Calculated properties

orthorhombic In5La3(111) surface (Cmcm), La-terminated, with La and 2 In beneath
functional: r2SCAN
outward displacement of the outermost La atoms relative to the slab centre: -0.09 angstrom

cubic BeZn3Se4 (P-43m), Li_Be defect
functional: DD-RSH-CAM
remark: further charges may be stable
ε(+/0) − Ev: 0.12 eV
Ec − ε(+/0): 3.48 eV
ε(0/-) − Ev: 0.19 eV
Ec − ε(0/-): 3.41 eV

wurtzite CdSe, Cr_Cd defect, growth conditions giving the lowest defect formation energy
functional: r2SCAN+rVV10 with HSE06 band edges
ΔEf(q = +2) with the Fermi energy at the VBM: 0.06 eV
ΔEf(q = +1) with the Fermi energy at the VBM: 0.17 eV
ΔEf(q = 0) with the Fermi energy at the VBM: 0.90 eV
ΔEf(q = -1) with the Fermi energy at the VBM: 2.70 eV

Ni0.733Fe0.267Al (Pm-3m), statistically disordered mixed crystal
functional: r2SCAN
atomic volume: 11.8 Å^3/atom

W2MoSe6 (P-6m2), Se vacancy, site 2h at 1/3 2/3 0.41
functional: r2SCAN+rVV10 with HSE06 band edges
remark: further charges may be stable
PL FWHM (300 K, hole capture, initial charge -1): 0.16 eV

monoclinic ZnBa2O3 (C2/c), Vac_O[0] defect, Wyckoff position 4e at (0, 0.41, 0.25), O-rich limit
functional: r2SCAN
defect formation energy: 4.43 eV

K2Ag4S3 (C2/m), interstitial Ag
functional: r2SCAN with HSE06 band edges
ε(+/0) − Ev: 0.86 eV
Ec − ε(+/0): 0.02 eV

1T-PtS2, Eu_Pt defect
functional: r2SCAN+rVV10 with HSE06 band edges
number of unpaired electrons (q = 0): 5
number of unpaired electrons (q = -1): 6

Tb3ONSe2 (C2/m), As on Se's site, site 4i at 0.37 0 0.53
functional: r2SCAN with HSE06 band edges
remark: further charges may be stable; 4f levels left out
ε(0/-) − Ev: 1.16 eV
Ec − ε(0/-): 1.77 eV

4H-SiC, nearest-neighbor O_i–B_Si pair
functional: r2SCAN
remark: B_Si–O_i can rearrange into a lower defect
pairing energy for (B_Si-O_i)[0] formed from B_Si[-] + O_i[+] (positive if bound): 1.82 eV
pairing energy for (B_Si-O_i)[-] formed from B_Si[-] + O_i[0] (positive if bound): 1.13 eV

α-Si3N4 (P31c), (0001) surface, ending in 3 N over Si3N, from the bulk band edges
functional: HSE06
E_vac − E_VBM: 7.50 eV

α-Al2O3 (R-3c), interstitial Al
functional: HSE06
ε(3+/+) − Ev: 6.53 eV
Ec − ε(3+/+): 1.56 eV

gamma-In2Se3 (P61), (10-10) surface, ending in Se over half a plane of Se, 2 In, half a plane of Se and Se, from the bulk band edges
functional: r2SCAN+rVV10
CBM depth below vacuum: 4.23 eV
experiment: In2Se3 (α): electron affinity 3.6 eV (nanostructure, 57 nm thick nanosheet)

chalcopyrite MgGeAs2, O_As defect
functional: r2SCAN with HSE06 band edges
number of unpaired electrons (q = +1): 0.00
number of unpaired electrons (q = 0): 1
number of unpaired electrons (q = -1): 0.00

β-Ga2O3, Al hopping between interstitial positions, triply positive
functional: RPA+ on HSE06's orbitals
remark: this method missed its lab check
energy barrier to migration along [0 0 1]: 0.75 eV

ZnSnSbAs (Cc), C on As's site, in the growth that favours it most
functional: r2SCAN+rVV10 with HSE06 band edges
defect formation enthalpy with the Fermi energy at midgap: 2.27 eV